{"compound": "gas-phase formation of Ru(C2H5)Cl(CO)3 and Zn(C2H5)Cl from RuCl2(CO)3 and Zn(C2H5)2 via ligand exchange", "method": "ωB97X-D3(BJ)", "R_Ru–Cl (reacting bond in reactant 1) [Å]": 2.31, "Ru-Cl Mayer BO (reacting bond, reactant 1)": 0.95, "Hirshfeld stockholder charge of the first reactant's ruthenium atom [e]": 0.39, "Zn–C bond length (reacting bond, second reactant) [Å]": 1.96, "Mayer bond order in reactant 2 of the Zn–C bond involved in the reaction": 0.97, "Hirshfeld (stockholder) charge of zinc in the second reactant [e]": 0.48}